Simulation summary

We ran r²SCAN+U+rVV10 on K5MnZrTaO5F6 [P4/nmm, #129] and found that its calculated energy band gap is 2.85 eV.
We ran Boltzmann equation in the hybrid HSE06 on scandium orthoaluminate [R3m, #160] (temperature: 300) and found that its orientationally averaged κph at T = 300 K from the BTE with HSE06 force constants is 21.96 W m⁻¹ K⁻¹, its HSE06-BTE phonon thermal conductivity at 300 K, minimised over all directions is 19.12 W m⁻¹ K⁻¹, its HSE06 Boltzmann-transport lattice thermal conductivity anisotropy (highest/lowest direction) at 300 K is 1.22, its mean relative phonon linewidth at 300 K (BTE, HSE06) is 1.50 % and its relative coherence contribution to the lattice thermal conductivity at 300 K (BTE, HSE06) is 1.00 %.
When norbergite-type Al3BO6 (temperature: 300, grain: 20) is calculated with DFT-r2SCAN, the largest principal value of the r2SCAN BTE lattice thermal conductivity tensor at 300 K is 18.11 W m⁻¹ K⁻¹, the κL (avg., isotopically pure, 300 K, r2SCAN-BTE) is 15.23 W m⁻¹ K⁻¹, the four-phonon contribution to the total scattering rate of heat-carrying phonons at 300 K (BTE, r2SCAN) is 3.2 %, the phonon mean free path at 50% cumulative lattice thermal conductivity at 300 K (BTE, r2SCAN) is 38.8 nm, the κph,a (300 K, r2SCAN BTE) is 18.11 W m⁻¹ K⁻¹ and the lattice thermal conductivity along the b axis at 300 K (BTE, r2SCAN) is 12.78 W m⁻¹ K⁻¹.
We ran DFT-r2SCAN on Mg2CdN2 [I4/mmm] and found that its formation energy per atom is -0.51 eV per atom.
When neodymium orthotantalate [P2/c, #13] is calculated with r²SCAN+rVV10 (remark: 4f levels left out), the calculated energy band gap is 4.47 eV.
When HgGa2O4 [Pnma, #62] is calculated with DFT-r2SCAN, the B0 is 114 GPa.
When La2ZnSnO6 [P21/c] (wavelength: 193, thickness: 2000, diameter: 50, bias: 3, gap: HSE06, bands: semilocal) is calculated with AMSET (on r²SCAN's bands), the electron mobility (μe) in the PD is 50.0 cm² V⁻¹ s⁻¹ and the hole mobility in the photodiode is 9.6 cm² V⁻¹ s⁻¹.
We ran DFT-r2SCAN on Si3BC3N [R3m, #160] and found that its TDDFT reflectance at 58.4 nm is 36.1 %, its TDDFT reflectance at 30.4 nm is 0.97 %, its TD-DFT optical penetration depth δp at λ = 58.4 nm is 7.8 nm and its TD-DFT optical penetration depth δp at λ = 30.4 nm is 39.8 nm.